DFT results

| Crystal | Space group | System | Functional | Calculated smallest direct gap [eV] | measured |
|---|---|---|---|---|---|
| 4H-tin(IV) sulfide | P6_3mc, hexagonal | sheet, thickness of 2 layers | PBE0@PBE | 3.185 | bulk SnS2 (CdI2 type (C6), P-3m1): smallest direct gap = 2.88 eV (direct transition, optical absorption) |
| SnF2 (tin(II) fluoride) | P4_12_12, tetragonal | (001) slab, slab thickness = 19.3 Å | RPBE | 3.853 | - |
| ordered NaBr0.5Cl0.5 | P4/mmm, tetragonal | (110) slab, slab thickness = 11.5 Å | GGA-PBEsol | 4.606 | - |
| Ga2AlP2As | P3m1, trigonal | - | HSE06@PBE | 2.168 | - |